Computed values

1. HfS6VZr (space group P312, No. 149), nanosheet, 2 layers: r2SCAN+D3(BJ) density of states within about 0.2 eV of the Fermi energy 0.358 states/eV per atom, near-E_F spin polarization 99.31 %, maximum site-projected spin moment 1.195 μB
2. La2Mg4PdPt (space group Amm2, No. 38), (0 1 0) face, 10.7 Å film: HSE density of states within about 0.2 eV of the Fermi energy 0.616 states/eV per atom
3. C4HfNbTi2 (space group Cm, No. 8): GGA-PBEsol density of states within about 0.2 eV of the Fermi energy 0.244 states/eV per atom, isotropic shear modulus μ (Hill approximation) 201.1 GPa, VRH-averaged elastic modulus E 484.5 GPa, isotropic Poisson ratio (VRH) 0.205, longitudinal sound velocity v_l (polycrystalline) 8.232 km s⁻¹, transverse acoustic velocity v_T in polycrystalline form 5.016 km s⁻¹
4. Co8In (space group I4/mmm, No. 139), (0 0 1) face, 5.3 Å film: GGA-PBEsol density of states within about 0.2 eV of the Fermi energy 1.399 states/eV per atom, near-E_F spin polarization -74.73 %, maximum site-projected spin moment 1.818 μB
5. BaGeIr (space group P4/nmm, No. 129): r²SCAN density of states within about 0.2 eV of the Fermi energy 0.627 states/eV per atom
6. F6PdTa (space group C2/m, No. 12), nanosheet, 2 layers: r2SCAN+D3(BJ) density of states within about 0.2 eV of the Fermi energy 0.584 states/eV per atom
7. AgCuMg (space group P4/nmm, No. 129), (0 0 1) face, 10.0 Å film: GGA-PBEsol density of states within about 0.2 eV of the Fermi energy 0.366 states/eV per atom
8. Si2TaTi, (11-20) surface slab, about 7 Å thick ({110} on the underlying cubic axes): GGA-PBEsol density of states within about 0.2 eV of the Fermi energy 0.769 states/eV per atom
9. NiSiZr (space group I4/mmm, No. 139): GGA-PBEsol density of states within about 0.2 eV of the Fermi energy 0.680 states/eV per atom
10. Hf3InTi (space group Cmcm, No. 63), (1 1 0) face, 8.1 Å film: r2SCAN+SOC density of states within about 0.2 eV of the Fermi energy 1.293 states/eV per atom
11. MnFeSi2 (space group P21): HSE density of states within about 0.2 eV of the Fermi energy 0.247 states/eV per atom, near-E_F spin polarization 3.31 %, maximum site-projected spin moment 2.588 μB
12. ordered Ba0.5Sr0.5 (space group I41/amd, No. 141): r2SCAN-L density of states within about 0.2 eV of the Fermi energy 1.194 states/eV per atom
13. CGeV2 (space group P63/mmc, No. 194), (11-20) face, 5.9 Å film: GGA-PBEsol density of states within about 0.2 eV of the Fermi energy 0.822 states/eV per atom
14. Ag2S6TeV3 (space group P-62m, No. 189), (10-10) face, 9.4 Å film: r²SCAN density of states within about 0.2 eV of the Fermi energy 0.400 states/eV per atom
15. MgLa3Al2 (space group P-3m1), (10-10) surface, 9.3 Å film: HSE density of states within about 0.2 eV of the Fermi energy 0.662 states/eV per atom
16. Ba3PtSr2 (space group Immm, No. 71), (0 1 0) face, 12.3 Å film: HSE density of states within about 0.2 eV of the Fermi energy 0.852 states/eV per atom
17. OSn2Ti6 (space group Fm-3m, No. 225), (1 1 1) face, 14.3 Å film: r2SCAN+D3(BJ) density of states within about 0.2 eV of the Fermi energy 1.163 states/eV per atom
18. GaRu3Ti2 (space group P4/mmm, No. 123), (1 1 0) face, 8.6 Å film: HSE12s density of states within about 0.2 eV of the Fermi energy 0.460 states/eV per atom
19. Au8Ir (space group I4/mmm, No. 139), (1 1 0) face, 18.2 Å film: r2SCAN+SOC density of states within about 0.2 eV of the Fermi energy 0.552 states/eV per atom
20. Ni2Pt, (010) surface slab, about 11 Å thick, with Fe for the outermost Ni: PBEsol+SOC density of states within about 0.2 eV of the Fermi energy 1.334 states/eV per atom, maximum site-projected spin moment 3.070 μB, max. abs. orbital moment on a single atom 0.115 μB
21. rutile chromium dioxide, (1 0 0) face, 11.0 Å film: MS2 density of states within about 0.2 eV of the Fermi energy 0.239 states/eV per atom, near-E_F spin polarization 100 %, maximum site-projected spin moment 2.168 μB
22. NbSbZr (space group Pnma, No. 62), (1 0 0) face, 14.7 Å film: optB88-vdW density of states within about 0.2 eV of the Fermi energy 0.708 states/eV per atom
23. Fe3Ni2 (space group Pmna, No. 53), (1 0 0) face, 8.0 Å film: HSE density of states within about 0.2 eV of the Fermi energy 0.434 states/eV per atom, near-E_F spin polarization -41.39 %, maximum site-projected spin moment 3.268 μB
24. MnMo2V6 (space group C2/m, No. 12), (0 1 0) face, 8.5 Å film: r2SCAN+rVV10 density of states within about 0.2 eV of the Fermi energy 0.980 states/eV per atom